With HSE06+D3, we obtain for BiTi6S13Cl (space group P3, No. 143) a heat of formation of -1.30 eV/atom.

With HSE, we obtain for LiScO2 (space group P6_3/mmc, No. 194) a heat of formation of -2.97 eV/atom.

Calculations on LiGaSiTeSe3 (space group P1, No. 1) with r²SCAN+rVV10 yield a heat of formation of -0.71 eV/atom.

Calculations on BaLa2Sc2Si2S (space group P4/mmm, No. 123) with r²SCAN yield a heat of formation of -1.07 eV/atom.

Calculations on SrB2C2 (space group I4/mcm, No. 140) with r²SCAN yield a heat of formation of -0.37 eV/atom.

With r²SCAN, we obtain for Zr7W2Ge2C8 (space group P6_3/mmc, No. 194) a heat of formation of -0.69 eV/atom.

Calculations on Na12Ag3InCl16 (space group Im-3m, No. 229) with r²SCAN+rVV10 yield a heat of formation of -1.78 eV/atom.

Calculations on RuIrSn6 (space group C222_1, No. 20) with r²SCAN yield a heat of formation of -0.12 eV/atom.

With GGA-PBEsol, we obtain for LiCa2Ge3 (space group Fmmm, No. 69) a heat of formation of -0.56 eV/atom.

Calculations on Ga2GeO5 (space group P6/m, No. 175) with r²SCAN yield a heat of formation of -1.86 eV/atom.

Calculations on ZnNiGeO4 (space group Imma, No. 74) with r²SCAN+U yield a heat of formation of -1.72 eV/atom.

Calculations on Cs2Cd3S4 (space group Ibam, No. 72) with r²SCAN yield a heat of formation of -1.04 eV/atom.

Calculations on GdAg24AlRh6F48 (space group P-1, No. 2) with r²SCAN yield a heat of formation of -1.68 eV/atom.

With r²SCAN, we obtain for Zr2Sb (space group P6_3/mmc, No. 194) a heat of formation of -0.57 eV/atom.

Calculations on LaVO4 (space group P2_1/c, No. 14) with HSE yield a heat of formation of -3.13 eV/atom.

With HSE, we obtain for BeGaB3O7 (space group Pnna, No. 52) a heat of formation of -2.44 eV/atom.